formula	space group	system	lab value	functional	remark	result
Ba2LaCoO6	Fm-3m	+1% biaxial strain in the (001) plane	-	r2SCAN	doubtful	N(E) within ~0.2 eV of EF 0.545 states/eV per atom; energy relative to the unstrained structure 2.330 meV atom⁻¹
Mo2Ni	#140	(001) plane strained biaxially by +1.6%, remaining dimensions unchanged	-	SOGGA	-	N(E) within ~0.2 eV of EF 1.082 states/eV per atom; energy relative to the unstrained structure 12.85 meV atom⁻¹; mean in-plane normal stress in the tension-positive convention 9.464 GPa
W3Pt	#223	-	-	LDA	-	N(E) within ~0.2 eV of EF 0.917 states/eV per atom
Ni3Co2	#15	-	-	r2SCAN	-	N(E) within ~0.2 eV of EF 0.898 states/eV per atom; degree of spin polarisation around EF -71.23 %; largest atomic spin magnetic moment 1.990 μB
V2ReS6	#8	-	-	r2SCAN-L	-	N(E) within ~0.2 eV of EF 0.441 states/eV per atom
HfNb3C3Si	R3m	-	-	r2SCAN+SOC	-	N(E) within ~0.2 eV of EF 0.451 states/eV per atom
Hf2InGe	P4/mmm	-	-	PBEsol	-	N(E) within ~0.2 eV of EF 0.392 states/eV per atom; average Fermi velocity 5.590 10⁵ m/s
MoMnIrGe	#216	uniaxial ε_[001] = +2%, ε⊥ = 0	-	r2SCAN	doubtful	N(E) within ~0.2 eV of EF 0.329 states/eV per atom; average Fermi velocity 3.006 10⁵ m/s; degree of spin polarisation around EF 81.38 %; largest atomic spin magnetic moment 3.337 μB; orbital magnetic moment of the most magnetic element 0.048 μB; energy relative to the unstrained structure 5.310 meV atom⁻¹
Cu2YMnSe4	I-42m	-	-	AM05	-	N(E) within ~0.2 eV of EF 0.520 states/eV per atom; degree of spin polarisation around EF 98.80 %; largest atomic spin magnetic moment 3.716 μB
RhPdNi2Si2	#99	using the RhPdNi2Ge2 cell parameters	-	BEEF-vdW	-	N(E) within ~0.2 eV of EF 0.383 states/eV per atom
Heusler TiRu2Ga	Fm-3m	-	-	LDA	-	N(E) within ~0.2 eV of EF 0.865 states/eV per atom; average Fermi velocity 3.420 10⁵ m/s
Ba2Pt3CuSn4	#115	-	-	HSE06	-	N(E) within ~0.2 eV of EF 0.414 states/eV per atom
Sb2B3N5	I-4m2	on the lattice of Al2B3N5	-	r2SCAN	-	N(E) within ~0.2 eV of EF 0.096 states/eV per atom
Ba2NiAl	#160	using the Ba2PtAl cell parameters	-	PBEsol	-	N(E) within ~0.2 eV of EF 1.068 states/eV per atom; average Fermi velocity 2.708 10⁵ m/s
ZrPtAl	#189	-	-	r2SCAN	doubtful: the average over energy may be far from the value at the Fermi level itself, and can even change the other way	N(E) within ~0.2 eV of EF 0.603 states/eV per atom
Ca2Co3Cd	#166	uud state	-	HISS	-	N(E) within ~0.2 eV of EF 0.343 states/eV per atom; degree of spin polarisation around EF 12.41 %; largest atomic spin magnetic moment 1.920 μB
Ir3Pt2Al5	#123	-	-	OFR2	-	N(E) within ~0.2 eV of EF 0.243 states/eV per atom
ZrWCSi	R3m	-	-	HSE06	-	N(E) within ~0.2 eV of EF 0.148 states/eV per atom
NiPd2CuSn4	C2/m	-2.4% uniaxial strain along [001]	-	HSE06	-	N(E) within ~0.2 eV of EF 0.296 states/eV per atom; energy relative to the unstrained structure 2.075 meV atom⁻¹; tension-positive uniaxial stress -1.191 GPa
WRu2Pt	#38	-	-	BEEF-vdW	-	N(E) within ~0.2 eV of EF 0.831 states/eV per atom
ordered GaAs0.4Sb0.6	#160	(0001) biaxial strain, ε = +1.5%	-	r2SCAN	-	N(E) within ~0.2 eV of EF 0.029 states/eV per atom; energy relative to the unstrained structure 4.594 meV atom⁻¹; mean in-plane normal stress in the tension-positive convention 1.891 GPa
Ta3NbN5	#8	-	-	OFR2	-	N(E) within ~0.2 eV of EF 0.184 states/eV per atom
C40 TiSi2	-	uniaxial ε_[1-100] = +1.5%, ε⊥ = 0	-	revTPSS	-	N(E) within ~0.2 eV of EF 0.400 states/eV per atom
Zr5S4	#87	P = 10 GPa	-	GFN1-xTB (tight binding)	-	N(E) within ~0.2 eV of EF 1.932 states/eV per atom
Pd3Co	P63/mmc	+0.75% biaxial strain in the (0001) plane	Co0.25Pd0.75 (alloy, Fm-3m): magnetic anisotropy constant 0.07 MJ/m³ (perpendicular film anisotropy Ku = MsHk/2, 50 nm sputtered film on MgO seed, nominal composition, approximate); unstrained Pd3Co (phase not stated): ordered moment 1.92 μB (for Co, neutron diffraction)	PBEsol	-	N(E) within ~0.2 eV of EF 1.409 states/eV per atom; degree of spin polarisation around EF -75.24 %; largest atomic spin magnetic moment 2.080 μB; magnetocrystalline anisotropy per atom (positive favours an easy axis over an easy plane) 0.126 meV atom⁻¹; magnetocrystalline anisotropy energy per unit volume (positive values favor an easy axis) 1.454 MJ/m³; orbital magnetic moment of the most magnetic element 0.125 μB
FeCo8	#139	-	-	SOGGA	-	N(E) within ~0.2 eV of EF 1.040 states/eV per atom; degree of spin polarisation around EF -68.76 %; largest atomic spin magnetic moment 2.541 μB
CoPd2Zn	#99	(001) biaxial strain, ε = +1.5%	-	PBEsol	-	N(E) within ~0.2 eV of EF 0.814 states/eV per atom; average Fermi velocity 2.950 10⁵ m/s; degree of spin polarisation around EF -54.65 %; largest atomic spin magnetic moment 1.599 μB; magnetocrystalline anisotropy per atom (positive favours an easy axis over an easy plane) 0.109 meV atom⁻¹; magnetocrystalline anisotropy energy per unit volume (positive values favor an easy axis) 1.325 MJ/m³
VSn2	P6422	-	-	vdW-DF-cx	-	N(E) within ~0.2 eV of EF 0.733 states/eV per atom; degree of spin polarisation around EF 28.62 %; largest atomic spin magnetic moment 0.478 μB
InPtAu6	#139	-	-	PBEsol	-	N(E) within ~0.2 eV of EF 0.306 states/eV per atom
PbGe3C2	#156	(11-20) biaxial strain, ε = -2.25%	-	LDA	-	N(E) within ~0.2 eV of EF 0.130 states/eV per atom
BiMnF6	R-3	on the lattice of BiRuF6	-	LDA	-	N(E) within ~0.2 eV of EF 0.431 states/eV per atom; degree of spin polarisation around EF 100 %; largest atomic spin magnetic moment 3.599 μB
Hf4MoIr3	#139	-	-	PBEsol	-	N(E) within ~0.2 eV of EF 0.383 states/eV per atom; G_Hill 90.80 GPa; Young's modulus E in the Hill approximation 239.0 GPa; second-order elastic constant C11 343.2 GPa; second-order elastic constant C12 164.7 GPa; second-order elastic constant C13 141.6 GPa